Computed values

Crystal	Symmetry	Case	Theory	Remark	Result
monoclinic Mg2Pd3As2	#12	(010) facet, 9.2 Å thick film	HSE06	-	electronic density of states near the Fermi level (within about 0.2 eV) 0.326 states/eV per atom
orthorhombic Zr4Co	#72	(010) facet, 18.9 Å thick film	N12	-	electronic density of states near the Fermi level (within about 0.2 eV) 1.313 states/eV per atom
cubic ZrIrPdAl	#216	(110) facet, 4.5 Å thick film	PBEsol	-	electronic density of states near the Fermi level (within about 0.2 eV) 0.770 states/eV per atom
tetragonal Hf5C4N	#87	-	PBEsol	-	electronic density of states near the Fermi level (within about 0.2 eV) 0.157 states/eV per atom
tetragonal CoPt4	#87	-	r2SCAN	-	electronic density of states near the Fermi level (within about 0.2 eV) 1.004 states/eV per atom; spin polarisation of the electronic states near the Fermi level -32.77 %; maximum local spin moment 2.198 μB
MgFe4Rh5	P4/mmm	(110) surface, 8.4 Å film	HSE06	-	electronic density of states near the Fermi level (within about 0.2 eV) 0.273 states/eV per atom; spin polarisation of the electronic states near the Fermi level -38.14 %; maximum local spin moment 3.658 μB
tetragonal Rh4Pt	#87	(001) facet, 7.6 Å thick film	HSE06	-	electronic density of states near the Fermi level (within about 0.2 eV) 1.225 states/eV per atom
NbCoP	Pnma	(100) surface, 9.1 Å film	HSE06	-	electronic density of states near the Fermi level (within about 0.2 eV) 0.371 states/eV per atom
tetragonal Zr8Cu	#139	(100) facet, 14.2 Å thick film	HSE06	-	electronic density of states near the Fermi level (within about 0.2 eV) 0.836 states/eV per atom
monoclinic Ti2Te	#12	(001) facet, 9.4 Å thick film	PBEsol	doubtful: the average over energy may be far from the value at the Fermi level itself, and can even change the other way	electronic density of states near the Fermi level (within about 0.2 eV) 1.101 states/eV per atom
cubic RuRhAl2	#225	-	LDA	-	electronic density of states near the Fermi level (within about 0.2 eV) 0.304 states/eV per atom; ⟨vF⟩ 7.781 10⁵ m/s
tetragonal Ta3Mo2Rh	#123	(101) facet, 9.1 Å thick film	PBEsol	-	electronic density of states near the Fermi level (within about 0.2 eV) 0.894 states/eV per atom
Cu2Al	Cmcm	(001) surface, 6.4 Å film	WC	-	electronic density of states near the Fermi level (within about 0.2 eV) 0.386 states/eV per atom
monoclinic TiNiAl6	#12	(010) facet, 9.8 Å thick film	PBEsol	-	electronic density of states near the Fermi level (within about 0.2 eV) 0.599 states/eV per atom
tetragonal Ti5In4Ga	#123	(110) facet, 8.3 Å thick film	PBEsol	-	electronic density of states near the Fermi level (within about 0.2 eV) 1.177 states/eV per atom
HfNi2Si2	I4/mmm	(100) surface, 3.7 Å film	PBEsol	-	electronic density of states near the Fermi level (within about 0.2 eV) 0.613 states/eV per atom
orthorhombic BaCa2Sn	#63	(001) facet, 4.5 Å thick film	r2SCAN	-	electronic density of states near the Fermi level (within about 0.2 eV) 0.979 states/eV per atom
trigonal Ba2MgSn6	#164	(10-10) facet, 6.0 Å thick film	PBEsol	doubtful	electronic density of states near the Fermi level (within about 0.2 eV) 0.422 states/eV per atom
SnC	R-3m	-	r2SCAN	-	electronic density of states near the Fermi level (within about 0.2 eV) 0.086 states/eV per atom
Ag6ZnGa5	C2/m	(010) surface, 4.4 Å film	r2SCAN	doubtful	electronic density of states near the Fermi level (within about 0.2 eV) 0.572 states/eV per atom
trigonal ZrMo2SiC4	#156	(11-20) facet, 5.1 Å thick film	PBEsol	-	electronic density of states near the Fermi level (within about 0.2 eV) 0.314 states/eV per atom
La2AuGe	P4/mmm	-	BEEF-vdW	-	electronic density of states near the Fermi level (within about 0.2 eV) 0.994 states/eV per atom; ⟨vF⟩ 3.081 10⁵ m/s
tetragonal Co3Zn	#123	(110) facet, 5.3 Å thick film	SOGGA	-	electronic density of states near the Fermi level (within about 0.2 eV) 1.291 states/eV per atom; maximum local spin moment 1.866 μB
trigonal Fe2Ni7	#162	(0001) facet, 12.0 Å thick film	r2SCAN+rVV10	-	electronic density of states near the Fermi level (within about 0.2 eV) 0.845 states/eV per atom; spin polarisation of the electronic states near the Fermi level -67.02 %; maximum local spin moment 3.028 μB